Calculated properties

Crystal, Case, Functional, Result
defect-free bcc Mo, "smallest cell, too small to slip, elongated along the normal to (431) at 0 K without lateral cell relaxation or shear, tensile stress counted positive", PBEsol, tensile stress at 31.5% strain 45.7 GPa; tensile stress at 33% strain 45.7 GPa; tensile stress at 36% strain 45.2 GPa; tensile stress at 39% strain 44.4 GPa
a perfect crystal of hcp Ru, "pulled normal to (11-21) at 0 K with the lateral lattice held and no shear, in its smallest cell, which allows no slip, tension positive", r²SCAN, tensile stress at 18% strain 47.5 GPa; tensile stress at 21% strain 47.7 GPa; tensile stress at 21.75% strain 47.5 GPa; tensile stress at 22.5% strain 47.2 GPa; tensile stress at 24% strain 46.5 GPa; tensile stress at 27% strain 44.5 GPa